First-principles data

Mn4GaAl3 (Pmmm); r²SCAN; ΔEf -0.30 eV/atom
ScMg3In (R3m); r²SCAN; average Bader volume per Sc atom 18.0 Å^3; average Bader volume per Mg atom 16.4 Å^3; average Bader volume per In atom 45.4 Å^3
U2O3Br4 (C2/m); r2SCAN+rVV10 shifted to the HSE06 gap; photon energy hν at the 1 per micron onset of direct absorption 3.56 eV; computed absorption threshold measured from the band-gap energy 0.78 eV; photon energy hν at the 10 per micron onset of direct absorption 4.06 eV; α_dir(589 nm) 0.00 per μm; theoretical maximum power conversion efficiency of a 0.5 μm thick solar cell from direct absorption 1.8 %
IrSbAs (P2_1/c); r²SCAN; electron density-of-states effective mass 1.2 mₑ; 300 K effective density of conduction-band states NC 3.1e+19 cm⁻³; energy separation between the two lowest conduction bands 0.00 eV; hole mass 0.39 mₑ; density-of-states mass md* for holes 1.3 mₑ; effective density of states in the valence band at room temperature 3.7e+19 cm⁻³